First-principles data

Calculations on one added water molecule (whole or as two hydroxyls) in amorphous Ga-Zn oxide (Ga:Zn = 1:1) (at a site beside a void where it rests at charge 0 as two hydroxyls, with O bonded to Ga at 1.88 Å, Ga at 1.98 Å, and O bonded to Ga at 2.00 Å, Ga at 2.14 Å, Ga at 2.20 Å, Fermi level at the conduction band minimum, against water vapour) with r²SCAN (remark: a learned potential made the glass; not checked against measurements, and a related check on crystals missed; without dispersion; one site in one model) yield an energy of formation for charge state 0 of -0.62 eV.
With RPBE//rev-vdW-DF2, we obtain for cyclo[C(CH2CH3)CHCH(O)CHCH]* on Ru(10-11) (remark: the same calculation in rev-vdW-DF2 missed its lab check) a ΔEf (vs. CH4(g), H2O(g), H2(g)) of 7.92 eV.
Calculations on AlBr2 adsorbed on Al/Sc-terminated Al3Sc(111) with r²SCAN+rVV10//rev-vdW-DF2 (remark: the same calculation in rev-vdW-DF2 missed its lab check) yield an energy of formation from Al(s), HBr(g) and H2(g) of -3.51 eV.
With optB88-vdW//rev-vdW-DF2, we obtain for Al(C2H5)2 on Al-terminated Al3Ta(110) (remark: the same calculation in rev-vdW-DF2 missed its lab check) an energy of formation from Al(s), CH4(g) and H2(g) of 1.96 eV.
With RPBE//rev-vdW-DF2, we obtain for Al/Co-terminated CoAl(110) with adsorbed AlFI (remark: the same calculation in rev-vdW-DF2 missed its lab check; a bond is so stretched that an adsorbate may be little more than its pieces; some starts fell apart, so it may be short-lived) an E_f (vs. Al(s), HF(g), HI(g), H2(g)) of -3.97 eV.
With optB88-vdW//rev-vdW-DF2, we obtain for SiH2_ads on iridium (211) (remark: the same calculation in rev-vdW-DF2 missed its lab check; some starts fell apart, so it may be short-lived) an E_form using SiH4 gas and H2 gas as references of -1.83 eV.
Calculations on SiCl2F adsorption on Ni-terminated δ-Ni2Si(100), axes ordered b < a < c with r²SCAN+rVV10//rev-vdW-DF2 (remark: the same calculation in rev-vdW-DF2 missed its lab check) yield a reaction energy of formation from gaseous HF, SiH4, HCl and H2 of -4.54 eV.
Calculations on one excess H2O in molecular or dissociated (2 OH) form in a-InGaZnO (In/Ga/Zn = 3/1/2) (at a site beside a void where it rests at charge 0 as two hydroxyls, with O bonded to Ga at 2.10 Å, In at 2.31 Å, In at 2.42 Å, and O bonded to Ga at 1.93 Å, In at 2.12 Å, Zn at 2.40 Å, Fermi level at the conduction band minimum, against water vapour) with HSE (remark: a learned potential made the glass; not checked against measurements, and a related check on crystals missed; without dispersion; one site in one model; includes a lasting rearrangement of the glass) yield an energy of formation for charge state 0 of -0.86 eV.